- m-ZrO2, (N_O–Cl_O) defect complex, charge -1, spin 1/2, on the O site with 4 Zr at a mean 2.21 Å and the O site with 3 Zr at a mean 2.09 Å, about C1 symmetry, nucleus: Zr with 7 O at 2.06 to 2.30 Å, 5.56 Å from the atom with the most spin: PBEsol on HSE06 geometries (remark: hardly checked against measurements for such a metal; much of the isotropic part may be the PAW potential's error; the isotropic part is numerically unsure by about 3 MHz; the orbital term is left out, and may be large; the isotropic part lacks core polarization) ⁹¹Zr isotropic hyperfine coupling constant -6.26 MHz